DFT results

We ran DFT-HSE06 on ScTeI (R3m) and found that its theoretical electronic band gap is 1.94 eV.

When LiAgCuO2 (C2/m) is calculated with DFT-r2SCAN, the theoretical electronic band gap is 0.95 eV.

We ran r²SCANh on Li2MgO2 (Fdd2, #43) and found that its theoretical electronic band gap is 5.63 eV.

We ran r²SCANh on LuO2Rb (R-3m, #166) and found that its theoretical electronic band gap is 4.73 eV.

When CsScTe5Zn3 (R3m, #160) is calculated with DFT-HSE06, the theoretical electronic band gap is 1.64 eV.

We ran DFT-r2SCAN on calcium dioxide (CaO2) (Cmce, #64) and found that its theoretical electronic band gap is 3.55 eV.

We ran GW (G0W0 from r²SCAN) on BiHfO6Ta (Pna2_1, #33) (start: r²SCAN) and found that its theoretical electronic band gap is 5.12 eV.

When matlockite-type yttrium oxide chloride is calculated with DFT-HSE06, the theoretical electronic band gap is 6.43 eV.

We ran DFT-r2SCAN on CuF12Pb5 (C2/m, #12) and found that its theoretical electronic band gap is 2.27 eV.

We ran DFT-HSE06 on CrGa2S4 (C2/m, #12) and found that its theoretical electronic band gap is 0.88 eV.

We ran r²SCAN0 on F6Mg2RbTl (Fm-3m, #225) and found that its theoretical electronic band gap is 7.42 eV.

When BCd2KS4 (I-42m, #121) is calculated with r²SCAN+rVV10, the theoretical electronic band gap is 1.74 eV.

When O8Pa2Pb3 (I4/mmm, #139) is calculated with DFT-HSE06, the theoretical electronic band gap is 2.85 eV.

We ran DFT-HSE06 on BiCuMo2O8 (I-4, #82) and found that its theoretical electronic band gap is 2.17 eV.

We ran DFT-HSE06 on beryllium carbonate (BeCO3) (R3, #146) and found that its theoretical electronic band gap is 6.69 eV.

When Na2AgI4 (P-1) is calculated with DFT-r2SCAN, the theoretical electronic band gap is 1.54 eV.

When AlBaZn (Pmma, #51) is calculated with r²SCAN+rVV10, the theoretical electronic band gap is 0.00 eV.

We ran DFT-r2SCAN on CsLi2S4Ta (I-42m, #121) and found that its theoretical electronic band gap is 2.79 eV.

We ran HSE06 with spin-orbit coupling on Ba2CdO6W (R-3, #148) and found that its theoretical electronic band gap is 4.58 eV.

When Sr2As2O3Se2 (C2/c) is calculated with DFT-r2SCAN, the theoretical electronic band gap is 2.16 eV.

When KMn6O12 (P-1, #2) is calculated with r²SCAN+U, the theoretical electronic band gap is 0.87 eV.

We ran DFT-HSE06 on AlAs2CuNa2 (Ibam, #72) and found that its theoretical electronic band gap is 1.45 eV.

When Ba2Cl2Hf2O5 (I4/mmm, #139) is calculated with DFT-HSE06, the theoretical electronic band gap is 5.56 eV.

When Cl3HgK3 (Pm-3m, #221) is calculated with DD-RSH-CAM with spin-orbit coupling, the theoretical electronic band gap is 5.60 eV.

When Cu2BH3S4 (P1) is calculated with HSEsol, the theoretical electronic band gap is 3.32 eV.

We ran DFT-HSE06 on zinc selenite (ZnSeO3) (Pnma, #62) and found that its theoretical electronic band gap is 5.18 eV.

We ran DFT-r2SCAN on Mn5CoGa2 (P-4m2) and found that its theoretical electronic band gap is 0.00 eV.

When CdF2 (P-3m1) is calculated with r²SCAN+rVV10, the theoretical electronic band gap is 3.55 eV. Experiment gives CdF2 (Fm-3m) a band gap of 8.0 eV (approximate value).

We ran DFT-HSE06 on AsCaNZr (P4/nmm, #129) and found that its theoretical electronic band gap is 0.39 eV.

We ran DFT-r2SCAN on Na3Pu2F12 (P1) and found that its theoretical electronic band gap is 0.29 eV.

When Ag3S2Tl (P-3m1, #164) is calculated with DFT-HSE06, the theoretical electronic band gap is 2.18 eV.

We ran optB88-vdW on Tl2BaTe2 (R-3m) and found that its theoretical electronic band gap is 1.38 eV.